First-principles data

crystal	symmetry	system	method	remark	result
SiO₂(101) (α-cristobalite, 4.9 single silanols/nm²)	-	band of the skeletal bend at C bonded to three C and Ru (the 3rd highest in wavenumber of 4 such; 2 modes per cell) at the reacting site after the step O-H* + Ru(EtCp)(dmpd) → O-Ru(dmpd)* + EtCpH (dmpd = 2,4-dimethylpentadienyl), 1.6 nm² per periodic cell	r2SCAN+rVV10	not checked against measurements; the product may have lower forms	IR band intensity per simulation cell (electric field along the surface normal) 10 km/mol
4H-SiC	P6₃mc, No. 186	C-site La (La_C), 4H, hexagonal C site, q=+2, 1 unpaired e⁻, La displaced from the lattice site, 1·10²⁰ defects per cm³, free-carrier scattering neglected	PBEsol (partly with r2SCAN force constants) + T-matrix and Boltzmann transport	the same calculation in r2SCAN missed its lab check on dopants that give free carriers; leaves out scattering by the defect's spin or reorientation; from a small supercell, whose images affect the defect strongly; sensitive to a small gap between the defect's levels	average mass-only phonon-defect scattering rate at 2 THz 2.4 ns⁻¹; average mass-only phonon-defect scattering rate at 3 THz 23 ns⁻¹; average mass-only phonon-defect scattering rate at 4 THz 260 ns⁻¹; average mass-only phonon-defect scattering rate at 6 THz 160 ns⁻¹; average mass-only phonon-defect scattering rate at 8 THz 67 ns⁻¹; average mass-only phonon-defect scattering rate at 12 THz 85 ns⁻¹
Si(110), with one H on each top Si atom	-	etch step (*Si)(*SiH)2Si• + C2F6(g) → (*Si)(*SiH)2SiF + CF3(CF2)(g) (the dangling bond taking F from C2F6), 1.25 nm² cell	r2SCAN+rVV10	its k-points omit Γ, so the gap may be too wide	vacuum-aligned lowest unoccupied level of the product slab, free of gaseous products -3.37 eV
elementary step CH₃C(CH₂)CH₂* → CH₂CCH₂* + CH₃* over Al/Cu-terminated η2-CuAl(001) with lattice axes ordered b < c < a	-	-	rev-vdW-DF2	this method missed its lab check	activation energy (Ea) relative to the adsorbed reactant state 1.81 eV
Cu3Al	Pmmn	O at a vacancy of Cu near Cu on Al's site, with the a axis shorter than b	r2SCAN + defect scattering theory	not checked against measurements	isotropic average of the dilute-limit defect resistivity per at.% 15.7 μΩ cm per at.%; a-axis residual resistivity per atomic percent in the dilute limit 11.1 μΩ cm per at.%; dρ_0,b/dc (c → 0) 18.3 μΩ cm per at.%; out-of-plane (c-axis) residual resistivity per at.%, dilute limit 17.7 μΩ cm per at.%
reaction Ru(acac)2(CO)2* → Ru(acac)2(CO)* + CO* on Ru(10-15) precovered with 4.1 CH3 per nm²	-	1.69 nm² cell, acac: acetylacetonate	harmonic transition-state theory on rev-vdW-DF2	this method missed its lab check on clean surfaces' barriers; may be too fast, as any rise to the separated fragments isn't counted	base-10 logarithm of the forward reaction rate constant in s⁻¹ at 200 °C 9.5; base-10 logarithm of the forward reaction rate constant in s⁻¹ at 300 °C 10.1; base-10 logarithm of the forward reaction rate constant in s⁻¹ at 400 °C 10.6
Cl on O's site in amorphous Ga-Zn oxide (Ga:Zn = 5:1)	-	mean over sites	HSE06 (relaxed in HSE06)	a learned potential made the glass; not checked against measurements	E_CBM - E(+/−) 0.04 eV
amorphous In2O3	-	O atom (bonded to 4 In; 2.51 Å from the defect) at interstitial H (charge -1; as H on metal; nearest metals In at 1.9 Å, In at 2.0 Å, In at 2.8 Å, In at 3.3 Å and In at 3.6 Å)	HSE06 on r2SCAN geometries	such values missed their lab check; a learned potential made the glass; usually not the lowest form at this charge	C_Q(¹⁷O) 3.01 MHz
HfZrO4	Pc	Cr on Hf's site, polar orthorhombic phase, Hf and Zr in alternate (001) planes, charge -2, spin 2, about C1 symmetry, nucleus: O with 2 Zr at 1.95 to 2.05 Å and 1 Cr at 2.28 Å, 2.28 Å from the atom with the most spin	DD-PBE0 on HSE06 geometries	-	isotropic ¹⁷O HFCC -10.6 MHz; uniaxial hyperfine constant b of the oxygen-17 nucleus (A∥ = a + 2b) -1.18 MHz; ¹⁷O CQ 1.00 MHz; net unpaired spin inside the atomic Voronoi polyhedron 0.051 electrons
Ge dangling bond bonded to two Si atoms and one Ge atom near the interface between SiO₂ and fully relaxed Si₀.₇₅Ge₀.₂₅(001)	-	1.4 Å into the Si0.75Ge0.25 from interface 1, total charge +1, reaction: Ge-H + H on an anion → bare Ge + H2	HSE06 + transition-state theory with a kT/h prefactor	one path at one site in one model; this method missed its lab check	log10 of the ZPE-corrected reverse rate constant in s⁻¹ at 125 °C 8.8; log10 of the ZPE-corrected reverse rate constant in s⁻¹ at 400 °C 10.7
gaseous Ba(OH)2	-	name: dihydroxobarium	binary-encounter-Bethe (BEB) theory on G0W0 levels//ωB97X-D3(BJ)	this method missed its lab check; too low, as an outer core shell is left out	total electron-impact ionization cross section at the peak 9.23 Å²
amorphous In-Ga-O with In:Ga = 1:5	-	Ga atom (bonded to 4 O at 1.83 to 1.89 Å), pristine structure from quench run 8	LAK on r2SCAN geometries	such values missed their lab check; a learned potential made the glass	⁷¹Ga NMR quadrupolar coupling parameter C_Q 29.2 MHz